{"formula": "the third transition state in the aqueous cleavage of the Ge-Sn bond of GeH2(OH)-SnH3 (a cluster model of GeSn) by HF2⁻", "case": "3 further explicit waters, etchant at 1 mol/L, direct path with no adduct; at this point: H transfer", "xc": "B3LYP-D4/C-PCM", "internuclear distance of the scissile Ge–Sn bond to the leaving group [Å]": 4.700, "imaginary frequency (absolute value) [cm-1]": 1310}
{"formula": "second transition state in the aqueous oxidation of the Ge-Sn bond of Ge(OH)3-SnH3 (a cluster model of GeSn) by peracetic acid", "case": "3 further explicit waters, etchant at 1 mol/L, multistep oxidation; at this point: Ge-O forms, O-O breaks and H transfer", "xc": "B3LYP-D4/C-PCM", "internuclear distance of the scissile Ge–Sn bond to the leaving group [Å]": 3.385, "imaginary frequency (absolute value) [cm-1]": 403, "internuclear distance of the nascent Ge–O bond [Å]": 2.409, "angle θ between the incipient bond and the bond to the leaving group (LG) [degrees]": 38}
{"formula": "the transition state in the aqueous oxidation of the Ge-Sn bond of GeH3-SnH3 (a cluster model of GeSn) by peracetic acid", "case": "3 further explicit waters, etchant at 1 mol/L, one-step oxidation; at this point: Ge-O forms, Sn-O forms, Ge-Sn breaks and O-O breaks", "xc": "B3LYP-D4/C-PCM", "internuclear distance of the scissile Ge–Sn bond to the leaving group [Å]": 2.769, "imaginary frequency (absolute value) [cm-1]": 532, "internuclear distance of the nascent Ge–O bond [Å]": 2.466, "angle θ between the incipient bond and the bond to the leaving group (LG) [degrees]": 57}
{"formula": "initial intermediate in aqueous-phase Ge–Sn bond breaking by HF2⁻ in the GeF3–SnH3 cluster model of GeSn", "case": "3 further explicit waters, etchant at 1 mol/L, associative path; at this point: adduct", "xc": "B3LYP-D4/C-PCM", "internuclear distance of the scissile Ge–Sn bond to the leaving group [Å]": 2.634}
{"formula": "the intermediate in the aqueous cleavage of the Ge-Sn bond of GeH2(OH)-SnH3 (a cluster model of GeSn) by OH⁻", "case": "3 further explicit waters, etchant at 1 mol/L, direct path with no adduct; at this point: with the bond broken and a new group on the center", "xc": "B3LYP-D4/C-PCM", "internuclear distance of the scissile Ge–Sn bond to the leaving group [Å]": 4.312}
{"formula": "second reaction intermediate (IM2) in the aqueous-phase Ge–Sn scission of the GeSn model cluster Ge(OH)3-SnH3 by HF", "case": "3 further explicit waters, etchant at 1 mol/L, associative path; at this point: with the bond broken and a new group on the center", "xc": "B3LYP-D4/C-PCM", "internuclear distance of the scissile Ge–Sn bond to the leaving group [Å]": 4.309, "internuclear separation R(Ge–F) of the new bond [Å]": 1.757, "∠(new ligand–central atom–leaving group) [degrees]": 155}
{"formula": "2nd TS for Ge-Sn cleavage with OH⁻(aq) as the etching species and the GeH3-SnH3 cluster standing in for GeSn", "case": "3 further explicit waters, etchant at 1 mol/L, direct path with no adduct; at this point: H transfer", "xc": "B3LYP-D4/C-PCM", "internuclear distance of the scissile Ge–Sn bond to the leaving group [Å]": 4.375, "imaginary frequency (absolute value) [cm-1]": 910}
{"formula": "initial intermediate in aqueous-phase Ge–Sn bond breaking by HF2⁻ in the GeH3–SnH3 cluster model of GeSn", "case": "3 further explicit waters, etchant at 1 mol/L, direct path with no adduct; at this point: with the bond broken and a new group on the center", "xc": "B3LYP-D4/C-PCM", "internuclear distance of the scissile Ge–Sn bond to the leaving group [Å]": 3.614, "internuclear separation R(Ge–F) of the new bond [Å]": 2.005, "∠(new ligand–central atom–leaving group) [degrees]": 167}
{"formula": "first TS in the Ge-Sn bond-breaking reaction of OH⁻(aq) with the GeSn model cluster Ge(OH)3-SnH3", "case": "3 further explicit waters, etchant at 1 mol/L, associative path; at this point: Ge-O forms", "xc": "B3LYP-D4/C-PCM", "internuclear distance of the scissile Ge–Sn bond to the leaving group [Å]": 2.611, "imaginary frequency (absolute value) [cm-1]": 99, "internuclear distance of the nascent Ge–O bond [Å]": 2.516, "angle θ between the incipient bond and the bond to the leaving group (LG) [degrees]": 81}